Calculated properties

Within DFT (r2SCAN), CaCuSn2 (space group #71) is found to have a real permittivity ε′ at 633 nm of -2.9 and an imaginary dielectric function ε2(633 nm) of 19.
TiSnSe2 (space group #194) was studied in DFT (r2SCAN), where its real permittivity ε′ at 633 nm equals 1.8 and its imaginary dielectric function ε2(633 nm) equals 15.
CaRh3Si2 (space group #74) was studied in DFT (r2SCAN), where its real permittivity ε′ at 633 nm equals -0.98 and its imaginary dielectric function ε2(633 nm) equals 15.
Within DFT (r2SCAN), La5Pt3 (space group #193) is found to have a real permittivity ε′ at 633 nm of -13 and an imaginary dielectric function ε2(633 nm) of 15.
Within DFT (r2SCAN), NiCo8S8 (space group Fm-3m) is found to have a real permittivity ε′ at 633 nm of 1.3 and an imaginary dielectric function ε2(633 nm) of 24.
Within DFT (r2SCAN), ordered Mg0.75Zn0.25Cu2 (space group #160) is found to have a real permittivity ε′ at 633 nm of -14 and an imaginary dielectric function ε2(633 nm) of 10.
Within DFT (r2SCAN), Ca2Ag5 (space group #72) is found to have a real permittivity ε′ at 633 nm of -13 and an imaginary dielectric function ε2(633 nm) of 7.1.
Within DFT (r2SCAN), BaPd3Au2 (space group #191) is found to have a real permittivity ε′ at 633 nm of 3.1 and an imaginary dielectric function ε2(633 nm) of 20.
Within DFT (r2SCAN), ordered ScAs0.5P0.5 (space group #123) is found to have a real permittivity ε′ at 633 nm of 8.3 and an imaginary dielectric function ε2(633 nm) of 14.
Within DFT (r2SCAN), SrMg2Pt (space group #63) is found to have a real permittivity ε′ at 633 nm of -9.1 and an imaginary dielectric function ε2(633 nm) of 9.5.
Within DFT (r2SCAN), Zr4In3 (space group #191) is found to have a real permittivity ε′ at 633 nm of -0.62 and an imaginary dielectric function ε2(633 nm) of 23.
Within DFT (r2SCAN), AgSn5As4 (space group #139) is found to have a real permittivity ε′ at 633 nm of -19 and an imaginary dielectric function ε2(633 nm) of 36.
Within DFT (r2SCAN), TaVMo (space group #129) is found to have a real permittivity ε′ at 633 nm of -0.92 and an imaginary dielectric function ε2(633 nm) of 27.
Within r2SCAN+rVV10, BaPtAgSb2 (space group P4/nmm) is found to have a real permittivity ε′ at 633 nm of 1.3 and an imaginary dielectric function ε2(633 nm) of 7.6.
Within DFT (r2SCAN), ThCr2Si2-type BaRu2As2 (space group #139) is found to have a real permittivity ε′ at 633 nm of 2.5 and an imaginary dielectric function ε2(633 nm) of 14.
Hf6C5O (space group #12) was studied in DFT (r2SCAN), where its real permittivity ε′ at 633 nm equals 3.1 and its imaginary dielectric function ε2(633 nm) equals 6.7.
Ag4AuBi (space group #51) was studied in DFT (r2SCAN), where its real permittivity ε′ at 633 nm equals -15 and its imaginary dielectric function ε2(633 nm) equals 21.
Within DFT (r2SCAN), La2RhIrAl4 (space group #38) is found to have a real permittivity ε′ at 633 nm of -2.5 and an imaginary dielectric function ε2(633 nm) of 17.
Within DFT (r2SCAN), Mn3Fe (space group #139) is found to have a real permittivity ε′ at 633 nm of 0.64 and an imaginary dielectric function ε2(633 nm) of 26.
Within DFT (r2SCAN), Au2InBi (space group #6) is found to have a real permittivity ε′ at 633 nm of -25 and an imaginary dielectric function ε2(633 nm) of 24.
ScMgGa2 (space group #63) was studied in DFT (r2SCAN), where its real permittivity ε′ at 633 nm equals 0.43 and its imaginary dielectric function ε2(633 nm) equals 22.
Within DFT (r2SCAN), Sr2NiZn6 (space group #164) is found to have a real permittivity ε′ at 633 nm of -14 and an imaginary dielectric function ε2(633 nm) of 16.
Within DFT (r2SCAN), Cr4AlSi (space group P4/mmm) is found to have a real permittivity ε′ at 633 nm of 15 and an imaginary dielectric function ε2(633 nm) of 22.
Within DFT (r2SCAN), Ca5Cu3 (space group I4/mcm) is found to have a real permittivity ε′ at 633 nm of -11 and an imaginary dielectric function ε2(633 nm) of 7.9.